Simulation summary

La3ZnN [#167] was studied in SevenNet-l3i5 (machine-learned potential), where its volume equals 26.1 Å³/atom.
Hf substituting for Y in LaYRu2Zn [Cm] (1 in 6) was studied in DFT (r2SCAN), where its lattice constant a equals 9.348 Å, its lattice constant b equals 5.717 Å, its lattice constant c equals 4.301 Å, its mean distance from the doped site to its 15 nearest neighbours equals 3.224 Å and its change in volume per atom equals -1.135 %.
Within DFT (r2SCAN), the point defect C(B) in Sc2Rh5B2Si [#127] (1 in 8) is found to have a lattice constant a of 9.082 Å, a lattice constant c of 3.116 Å, a mean distance from the doped site to its 6 nearest neighbours of 2.185 Å and a change in volume per atom of -0.154 %.
Sc2As [#129] was studied in TPSS, where its density of states within about 0.4 eV of the Fermi level equals 0.764 states/eV per atom.
The point defect As(Te) (site 4 of 4) in HfSnS2Te2 [#156] (1 in 12) was studied in SCAN+rVV10, where its density of states within about 0.4 eV of the Fermi level equals 0.284 states/eV per atom.
Within DFT (LDA), the (10-10) surface of Sc2GeSe [R-3m] (4.4 Å film) is found to have a work function of 3.87 eV.
Experimentally, Ir (Fm-3m) has a = 3.83 Å and a density of 22.42 g/cm³ (fcc, 293 K). fcc Ir was studied in DFT (r2SCAN), where its lattice constant a equals 3.844 Å, its density equals 22.48 g/cm³, its mean distance to the nearest neighbour equals 2.718 Å and its shortest distance between two atoms equals 2.718 Å.
Within DFT-PBEsol, the point defect Au(Fe) (next to 8 Fe) in D03 Fe3Si (1 in 24) is found to have a density of states within about 0.4 eV of the Fermi level of 0.879 states/eV per atom, a spin polarisation near the Fermi level of 11.52 %, a net spin moment of the cell of 36.79 μB and a largest spin moment on one atom of 2.527 μB.
Within PET-MAD-S 1.6 (machine-learned potential), Hf4C3N [#123] is found to have an energy of formation of -1.37 eV/atom.
Within vdW-DF3-opt1, a (10-10) film of Mo2GaC (about 8 Å thick) is found to have a work function of 4.50 eV.
CrWCo10 [#8] was studied in DFT (r2SCAN) (remark: doubtful), where its density of states within about 0.4 eV of the Fermi level equals 0.902 states/eV per atom, its spin polarisation near the Fermi level equals -45.84 %, its largest spin moment on one atom equals 2.101 μB and its energy of mixing from CrCo5 and WCo5 in the Amm2 structure equals -6.113 meV/atom.
In the lab, ZnSnO3 (R3c) shows a band gap of 3.4 eV. LiNbO3-type ZnSnO3 [#161] was studied in hybrid DFT (HSE06), where its calculated band gap equals 3.15 eV.
Within DFT-PBEsol, the (010) surface plane of scotlandite (PbSO3) (8.0 Å film) is found to have an electron affinity of 3.46 eV.
The point defect O(H) in cubic K2SiH6 (1 in 24) was studied in DFT (r2SCAN), where its mean distance from the doped site to its nearest neighbour equals 1.650 Å and its change in volume per atom equals 1.742 %.
Within DFT-PBEsol, Ag4Hg2SeSI4 [#8] is found to have a transverse speed of sound in a polycrystal of 1.036 km/s and an elastic Debye temperature of 111.2 K.
The neutral point defect Ru(Pt) in RuCo2PtAl4 [#166] (32-atom cell) was studied in DFT (r2SCAN), where its density of states within about 0.4 eV of the Fermi level equals 0.257 states/eV per atom.
The (10-10) surface plane of YNi2In [#194] (7.5 Å film) was studied in DFT-PBEsol, where its density of states within about 0.2 eV of the Fermi level equals 0.709 states/eV per atom.
Y substituting for W (6-fold site) in La2W2O9 [P-1] (1 in 4) was studied in hybrid DFT (HSE06), where its substitution energy equals 4.55 eV.
Within PET-MAD-S 1.6 (machine-learned potential), PdPt3Sn8 [#221] is found to have a transverse speed of sound in a polycrystal of 1.467 km/s and an elastic Debye temperature of 173.8 K.
Rh8Pt3 [#12] was studied in optPBE-vdW, where its density of states within about 0.4 eV of the Fermi level equals 1.544 states/eV per atom.
The (100) surface plane of Sr2Cu2CoO2S2 [#139] (7.6 Å film) was studied in HSE12 (remark: doubtful), where its ionization energy equals 4.31 eV.
Ba5SrS4O2 [#12] was studied in SCAN+rVV10 (remark: doubtful: it includes the strain energy of another functional's geometry), where its energy of mixing from Ba5SrO6 and Ba5SrS6 in the C2/m structure equals 99.62 meV/atom.
Within DFT (r2SCAN), the (100) surface plane of Hf2Ni2AlSb [#122] (10.5 Å film) is found to have a surface energy of 2.09 J/m2.
Within HSEsol, the (11-20) surface of YLuO3 [R3c] (11.4 Å film) is found to have a calculated smallest direct gap of 4.645 eV.